Computed values

HfZrN₂O(100) in I4mm, tetragonal (4.0 Å slab) was studied in DFT (PBEsol), where its ionization potential equals 5.02 eV.